{"compound": "oxygen vacancy complexed with hydrogen in the vicinity of the interface of amorphous Al₂O₃ with bixbyite-type In₂O₃(001)", "system": "1.9 Å from interface 1 on the amorphous Al₂O₃ side", "method": "TASK", "remark": "one site in one model; shallow levels aren't counted; the passivant doesn't stay bonded at the defect; includes a wider rearrangement of the stack; its depth differs with its charge", "stable charge across the gap of bixbyite In2O3 [e]": 3}